Task: estimate the r2SCAN meta-GGA result for Ti3GaC in Cmcm (-0.8% uniaxial strain along [001]).
Answer: length of lattice vector a 3.138 Å, b lattice parameter 10.70 Å, c 8.334 Å, calculated density 5.351 g cm⁻³, mean NN distance 2.228 Å and smallest first-neighbour distance of titanium 2.107 Å